Calculations on a Tc dopant on a Si site in β-Si3N4 (P63/m) (charge +1, spin 1, about Cs symmetry, nucleus: Tc with 4 N at 1.83 to 1.92 Å, part of the defect and with the most spin) with hybrid DFT (HSE06) (remark: not checked against measurements) yield an e²qQ/h of ⁹⁹Tc of 19.6 MHz and a η of 0.78.